Task: estimate the GGA-PBEsol result for orthorhombic Ni2Si (No. 59).
Answer: density of states N(E) averaged over approximately E_F ± 0.2 eV 0.421 states/eV per atom, directionally averaged bare plasma frequency 4.269 eV and orientation-averaged ρλ product 12.66 10⁻¹⁶ Ω m²
Experiment gives Ni2Si (Pnma) a plasma energy of 2.4 eV (optical).

Q: What does DFT-LDA give for tetragonal NbNi2Ga (No. 123)?
A: The density of states N(E) averaged over approximately E_F ± 0.2 eV is 0.644 states/eV per atom and the mean carrier speed at the Fermi energy is 4.778 10⁵ m/s.